DFT results

r²SCAN predicts that a hafnium-for-silicon substitution (Hf(Si)) in quartz (SiO2) (P3_221, No. 154) (remark: the spin is unsure) has a no. of unpaired electrons for defect charge +1 of 1, a no. of unpaired electrons for defect charge 0 of 0.0 and a no. of unpaired electrons for defect charge -2 of 0.0.